Compound	Symmetry	Method	Remark	Formation enthalpy [eV/atom]
La6InSn2	P-62m, No. 189	vdW-DF3-opt1	doubtful: it includes the strain energy of another functional's geometry	-0.53
RhAu8	I4/mmm, No. 139	LDA	doubtful: it includes the strain energy of another functional's geometry	0.08
Mg2HgZnTe4	P3m1, No. 156	SevenNet-0 (machine-learned potential)	-	-0.61
ZnY2SiN4	I-42m, No. 121	SevenNet-0 (machine-learned potential)	-	-1.04
ReCoGe	P-62m, No. 189	HSE06	doubtful	0.07
WSn3S2Se6	P3m1, No. 156	r2SCAN+rVV10	-	-0.23
Nb4Mn4Ni4Zn3Ga	P-43m	r2SCAN	-	-0.01
Ti3PtO	Pm-3m	r2SCAN	-	-1.64
Sc2Sb	P4/nmm, No. 129	PET-MAD-S 1.6 (machine-learned potential)	-	-0.89
Au4Pd4Ge	I4/mmm	PBEsol	-	-0.14
WHf2SSe5	Cm, No. 8	MS-PBEl	doubtful: it includes the strain energy of another functional's geometry	-0.91
Zr2VS4Te2	Cm, No. 8	PET-OMat-S (machine-learned potential)	doubtful: it includes the strain energy of another functional's geometry	-1.08
ThCuNO	P4/nmm, No. 129	PBEsol	-	-1.67
V15Cr	Cmmm, No. 65	PET-OMat-S (machine-learned potential)	-	-0.01
In3GaP2Bi2	Amm2, No. 38	MACE-MPA-0 (machine-learned potential)	-	-0.06
CuAgGa2Se4	Aem2	HSE06	doubtful: it includes the strain energy of another functional's geometry	-0.56